Crystal, Symmetry, Case, Method, DOS within ~0.4 eV of EF [states/eV per atom]
Si3CGe2, "P3m1, No. 156", "B dopant on a Si site (B_Si) (next to 1 C), 1 out of 12", GFN1-xTB (tight binding), 0.148
Al3N2P, "P3m1, No. 156", "neutral N vacancy (V_N) (site 1 of 4), 36 atoms per supercell", DFT (LDA), 0.150
Hf2CN, "R-3m, No. 166", "Zr dopant on a Hf site (Zr_Hf) (next to 3 C and 3 N), Zr doping level: 25%", DFT (LDA), 0.243
Ta3Al5, "P4/mmm, No. 123", -, DFT-PBE, 0.442
HfZrN2, Pm, "C substituting for N (site 2 of 6), 16.7% C", DFT-r2SCAN, 0.281
tetragonal Pt3Al, "P4/mbm, No. 127", -, DFT-r2SCAN, 0.514
ZrTiN, Pmn21, -, DFT (LDA), 0.547
WMo, "Ama2, No. 40", -, MS2, 0.509
Si2CGe, "Pmm2, No. 25", -, TPSS, 0.098
MgAuGa, P-62m, -, DFT-r2SCAN, 0.289
Ge6Si5C, P3m1, "neutral Ge-on-Si antisite (site 5 of 5), 36-atom cell", DFT-PBEsol, 0.095
SrZn2PSb, "P3m1, No. 156", -, DFT-PBEsol, 0.080